We ran TASK on oxygen vacancy with incorporated nitrogen near the interface between amorphous HfO2 and the amorphous InGaZn4O7 beneath it (0.9 Å into the amorphous InGaZn4O7 from interface 2) (remark: one site in one model; shallow levels aren't counted; the defect moves or rebonds away from this site; includes a wider rearrangement of the stack; a more oxidized form may be more stable) and found that its stable charge with the Fermi level at the VBM of amorphous InGaZn4O7 is 5 e.